Calculations on a substitutional Bi impurity at the Hf site (BiHf) in Hf7SiO16 in P1, No. 1 with r2SCAN, against HSE06's band edges yield an EC − ED of 4.29 eV, an acceptor ionisation energy (EA − EV) of 1.82 eV and a trap depth of the deepest defect level, relative to the nearest band edge of 1.82 eV.
Calculations on a substitutional Tl impurity at the Zn site (TlZn) in Zn4Te3Se in P-43m, No. 215 with r2SCAN+rVV10, against HSE06's band edges yield an EC − ED of 0.82 eV, an acceptor ionisation energy (EA − EV) of 1.40 eV, a trap depth of the deepest defect level, relative to the nearest band edge of 0.82 eV, a defect-related photoluminescence (PL) peak energy of 0.94 eV and a classical capture barrier of 0.68 eV.
With r2SCAN, against HSE06's band edges, we obtain for the O self-interstitial (O_{i}) in Zr3HfO8 in I-42m, No. 121 an EC − ED of 4.66 eV, an acceptor ionisation energy (EA − EV) of 2.23 eV and a trap depth of the deepest defect level, relative to the nearest band edge of 2.23 eV.
With r2SCAN, against HSE06's band edges, we obtain for the N interstitial (N_{i}) in ZnSiO3 in Ibam, No. 72 (remark: relaxed again into space group Pbca, with a volume 21% smaller than its try's) an EC − ED of 3.60 eV, an acceptor ionisation energy (EA − EV) of 3.75 eV and a trap depth of the deepest defect level, relative to the nearest band edge of 1.94 eV.
With r2SCAN, against HSE06's band edges, we obtain for the F interstitial (F_{i}) in dolomite-type CaSnB2O6 an EC − ED of 4.74 eV.
Calculations on the Ga interstitial (Ga_{i}) in cubic TiSrO3 in Pm-3m, No. 221 with a hydrogen-like model (on r2SCAN's band mass) (remark: a hydrogen-like estimate) yield an EC − ED of 0.00 eV and a trap depth of the deepest defect level, relative to the nearest band edge of 0.01 eV.
With r2SCAN, against HSE06's band edges, we obtain for interstitial H in SnGe2Si in I-42d an EC − ED of 0.62 eV, a trap depth of the deepest defect level, relative to the nearest band edge of 0.35 eV, an acceptor ionisation energy (EA − EV) of 0.35 eV and a ΔE_form(H_i, q = +1) at the VBM of 1.68 eV.
With r2SCAN, against HSE06's band edges, we obtain for interstitial Fe in BaMgO2 in P3121 an EC − ED of 0.67 eV and a trap depth of the deepest defect level, relative to the nearest band edge of 1.92 eV.
Calculations on the F interstitial (F_{i}) in WSn3O6 in C2/c, No. 15 with r2SCAN+rVV10, against HSE06's band edges yield an EC − ED of 1.37 eV, an acceptor ionisation energy (EA − EV) of 1.28 eV and a trap depth of the deepest defect level, relative to the nearest band edge of 1.28 eV.
With r2SCAN, against HSE06's band edges, we obtain for the Ni interstitial (Ni_{i}) in Al2CO in R-3m, No. 166 an EC − ED of 1.63 eV and a trap depth of the deepest defect level, relative to the nearest band edge of 0.12 eV.
Calculations on a substitutional Mo impurity at the Ta site (MoTa) in W2Ta2O11 in R-3m, No. 166 with r2SCAN+rVV10, against HSE06's band edges yield an EC − ED of 1.15 eV, an acceptor ionisation energy (EA − EV) of 3.37 eV and a trap depth of the deepest defect level, relative to the nearest band edge of 1.15 eV.
Calculations on interstitial Cu in SrAl2O4 in P21 with r2SCAN, against HSE06's band edges yield an EC − ED of 1.07 eV, a trap depth of the deepest defect level, relative to the nearest band edge of 1.54 eV and an acceptor ionisation energy (EA − EV) of 4.88 eV.
Calculations on the Cu interstitial (Cu_{i}) in GaHgSbTe in R3m, No. 160 with a hydrogen-like model (on r2SCAN+rVV10's band mass) (remark: a hydrogen-like estimate) yield an EC − ED of 0.00 eV and a trap depth of the deepest defect level, relative to the nearest band edge of 0.00 eV.
Calculations on interstitial Zn in Bi4Si3O12 in I-43d with r2SCAN, against HSE06's band edges yield an EC − ED of 2.35 eV and a trap depth of the deepest defect level, relative to the nearest band edge of 2.35 eV.
With r2SCAN, against HSE06's band edges, we obtain for a Lu-on-Ta antisite (LuTa) in M-type TaLuO4 in C2/c, No. 15 an EC − ED of 4.98 eV and a trap depth of the deepest defect level, relative to the nearest band edge of 1.61 eV.
With r2SCAN+rVV10, against HSE06's band edges, we obtain for a substitutional Ru impurity at the W site (RuW) in 2H-WS2 an EC − ED of 1.09 eV, an acceptor ionisation energy (EA − EV) of 1.36 eV and a trap depth of the deepest defect level, relative to the nearest band edge of 0.48 eV.
Calculations on interstitial Li in CuIn2AsS2 in I-4m2 with a hydrogen-like model (on r2SCAN's band mass) (remark: a hydrogen-like estimate) yield an EC − ED of 0.01 eV and a trap depth of the deepest defect level, relative to the nearest band edge of 0.01 eV.
With r2SCAN+rVV10, against HSE06's band edges, we obtain for the S interstitial (S_{i}) in ZnCd2Hg2Se5 in I-4m2, No. 119 an EC − ED of 0.45 eV and a trap depth of the deepest defect level, relative to the nearest band edge of 0.33 eV.
With r2SCAN, against HSE06's band edges, we obtain for As on Si's site in MgCdSi2P4 in I-4 an EC − ED of 0.49 eV, an acceptor ionisation energy (EA − EV) of 2.05 eV, a trap depth of the deepest defect level, relative to the nearest band edge of 0.49 eV, a defect-related photoluminescence (PL) peak energy of 1.40 eV and a classical capture barrier of 2.24 eV.
Calculations on a substitutional Co impurity at the Sn site (CoSn) in SnIn6Br8 in R-3, No. 148 with r2SCAN+rVV10, against HSE06's band edges yield an EC − ED of 2.05 eV, an acceptor ionisation energy (EA − EV) of 1.47 eV and a trap depth of the deepest defect level, relative to the nearest band edge of 1.32 eV.
Calculations on a substitutional Y impurity at the Mg site (YMg) in CdHgMg14O16 in P4/mmm, No. 123 with a hydrogen-like model (on r2SCAN's band mass) (remark: a hydrogen-like estimate) yield an EC − ED of 0.03 eV and a trap depth of the deepest defect level, relative to the nearest band edge of 0.03 eV.
Calculations on a substitutional Mn impurity at the Ti site (MnTi) in Ti3Sr2O8 in C2/m, No. 12 with r2SCAN, against HSE06's band edges yield an EC − ED of 3.66 eV and an acceptor ionisation energy (EA − EV) of 3.46 eV.
Calculations on a substitutional Pt impurity at the Si site (PtSi) in 4H-SiC with r2SCAN, against HSE06's band edges yield an EC − ED of 1.80 eV, an acceptor ionisation energy (EA − EV) of 1.86 eV and a trap depth of the deepest defect level, relative to the nearest band edge of 1.34 eV.
With r2SCAN+rVV10, against HSE06's band edges, we obtain for interstitial C in Zn2Sn2SbP3 in C2 an EC − ED of 0.57 eV, an acceptor ionisation energy (EA − EV) of 0.68 eV and a trap depth of the deepest defect level, relative to the nearest band edge of 0.48 eV.